Task: estimate the r2SCAN result for SnCdTeO$_6$ [P312].
Answer: effective mass of electrons 0.27 m₀